[r²SCAN+rVV10] MnSeS (P3m1, #156), superlattice period 3 + 3: volume = 19.6 Å³/atom
[DFT (LDA)] Ca2Rh2SiGeN2 (P4mm), 1 + 1 superlattice: formation energy = -1.05 eV/atom
[r²SCAN+rVV10] Sr3Pb3Sn2O2 (R-3m), 1 + 1 superlattice: density of states within about 0.4 eV of the Fermi level = 0.264 states/eV per atom
[MACE-MPA-0 (machine-learned potential)] CaAsH (R3m, #160): volume = 19.7 Å³/atom
[DFT-PBEsol] ordered Mg₀.₅Zn₀.₅PbBi₂ (P4/mmm, #123), superlattice period 2 + 2: formation energy = 0.05 eV/atom
[SevenNet-0 (machine-learned potential)] D019 Ti3Sn (P63/mmc): volume = 18.0 Å³/atom
[DFT (r2SCAN)] CoRuIrMgC (Pmmm, #47), superlattice period 1 + 1: density of states within about 0.4 eV of the Fermi level = 0.652 states/eV per atom
[DFT (r2SCAN)] full-Heusler TiFe₂Ge: hole mass (harmonic mean over directions) = 0.384 m_e
[DFT (r2SCAN)] WTiSi₂O₈ (Imm2, #44), superlattice period 1 + 1: mean distance from Ti to its 6 nearest neighbours = 1.994 Å
[PET-MAD-S 1.6 (machine-learned potential)] ordered CaMgTa₀.₅Nb₀.₅N₃ (P1, #1), superlattice period 2 + 2: bulk modulus = 130 GPa
[SevenNet-0 (machine-learned potential)] CoMnN₂ (P4̄m2, #115), superlattice period 4 + 4: formation energy = -0.13 eV/atom
[DFT (LDA)] Cu₃KRb₂AsP (R3m, #160): mean electron effective mass = 0.47 m_e